Computed values

trigonal In2Ni3 (P-3m1, #164) was studied in PBEsol, where its density of electronic states g(E) within roughly 0.2 eV on either side of the Fermi level equals 0.815 states/eV per atom, its GH equals 22.24 GPa, its VRH-averaged elastic modulus E equals 63.07 GPa, its single-crystal elastic constant C11 equals 174.4 GPa, its single-crystal elastic constant C12 equals 131.6 GPa and its single-crystal elastic constant C13 equals 87.62 GPa.

Within mBEEF, tetragonal BNi2 (I4/mcm, #140) is found to have a density of electronic states g(E) within roughly 0.2 eV on either side of the Fermi level of 0.567 states/eV per atom.

Within HSE06, tetragonal Al3AuNi4 (P4/mmm, #123) is found to have a density of electronic states g(E) within roughly 0.2 eV on either side of the Fermi level of 0.344 states/eV per atom.

tetragonal B2CPt2Y (I4/mmm, #139) (+2% uniaxial deformation along [001], cell otherwise fixed) was studied in HSE06, where its density of electronic states g(E) within roughly 0.2 eV on either side of the Fermi level equals 0.298 states/eV per atom, its total energy per atom referenced to zero strain equals 6.454 meV/atom and its axial stress under uniaxial loading (tensile positive) equals 7.836 GPa.

Within HSE06, Zr2PdMn3Al2 (P3m1) (no spin) is found to have a density of electronic states g(E) within roughly 0.2 eV on either side of the Fermi level of 0.518 states/eV per atom and an energy difference ΔE with respect to the ferromagnetically initialised state of 2026 meV per Mn atom.

Within r²SCAN, FeCoNi3 (R3m) (at 16 GPa) is found to have a density of electronic states g(E) within roughly 0.2 eV on either side of the Fermi level of 0.822 states/eV per atom, a spin polarization near the Fermi level of -68.27 % and a largest local spin magnetic moment μ_spin of 2.724 μB.

Within GAM, tetragonal Ag3GaSr (I4mm, #107) (using the SrZn3Ga cell parameters) is found to have a density of electronic states g(E) within roughly 0.2 eV on either side of the Fermi level of 0.455 states/eV per atom.

Within SCAN+rVV10, rhombohedral CHfN4Nb4 (R3m, #160) is found to have a density of electronic states g(E) within roughly 0.2 eV on either side of the Fermi level of 0.382 states/eV per atom.